First-principles data

Task: estimate the mTASK result for BeCd$_{3}$Se$_{2}$Te$_{2}$ (Cmm2).
Answer: calculated min. direct gap 2.390 eV

Measurements on CaCl2 (Pnnm) find a band gap of 10.5 eV (single crystal, XPS and quantum yield).
Task: estimate the B3PW91 result for orthorhombic CaCl$_{2}$ (Pnnm).
Answer: calculated min. direct gap 7.389 eV

Task: estimate the PBEsol result for SrCaS2 (R-3m).
Answer: calculated min. direct gap 2.852 eV

Task: estimate the sX-LDA result for LiCuP$_{2}$ (C2/m).
Answer: calculated min. direct gap 1.816 eV